Compound & System & Method & Length of its Ge-Ge bond to the surface (before the kick) [Å] & Group-internal mean Ge–Cl bond length, pre-kick [angstrom] & r(Ge–H) within the group, before the kick [angstrom] & Total Bader charge of the group before recoil [e] \\
\hline
bare p(2×2) buckled-dimer (100) surface of germanium modified by adding 6.3 HCl per square nanometer & recoil ejection of GeHCl2 from the surface, kick along the outward normal to the group GeHCl2 as a whole, which has 1 Ge-Ge bond to the surface and whose Ge lies 1.80 Å below the highest atom, 1.28 nm² cell at 0 K & r2SCAN meta-GGA & 2.47 & 2.15 & 1.53 & -0.04 \\